silicon (100)-(2×1) with a single chlorine on each dimer atom, etch step (*Si)2SiCl2 + Cl(g) → (*Si)SiCl3 + *Si• (Cl• breaking the Si-Si back bond; once the site has reacted with 1 Cl2), 1.18 nm² slab cell / r²SCAN+rVV10 (remark: includes the strain of a crowded layer; the saddle may be that of another motion; without the halogen atom's spin-orbit coupling) / zero-point correction to the transition-state energy (relative to the separated reactants): 0.01 eV
a-Al₂O₃/a-InGa₃Zn₂O₈ stack, O atom (bonded to 2 Ga at 1.91 to 1.93 Å and 1 Zn at 1.98 Å; 4.2 Å into the amorphous InGa3Zn2O8 from the interface) in a stack / HSE06 ΔSCF (remark: atoms' shifts narrowly missed their lab check; one small model of the interface) / core-level O 1s binding-energy shift (relative to the mean line inside the amorphous InGa3Zn2O8): 0.79 eV
amorphous In-Ga-Zn oxide (In:Ga:Zn = 2:2:1), O atom (bonded to 2 In, 1 Ga and 1 Zn at 1.93 to 2.24 Å), defect-free, quenched sample 6 / HSE06 on r²SCAN geometries (remark: such values missed their lab check; a learned potential made the glass) / quadrupole coupling C_Q of ¹⁷O: -3.00 MHz
interstitial O in amorphous Ga-Zn oxide (Ga:Zn = 5:1), at a site where it rests at charge 0 as a peroxide ion, with O bonded to Ga at 1.88 Å, Zn at 2.33 Å, and O bonded to Ga at 1.96 Å, Zn at 2.05 Å, Fermi level at the conduction band minimum, against ½O2 / HSE06 (relaxed in HSE06) (remark: a learned potential made the glass; not checked against measurements, and a related check on crystals missed; one site in one model) / formation energy (charge 0): 1.42 eV / formation energy (charge -1): 0.56 eV / formation energy (charge -2): -1.24 eV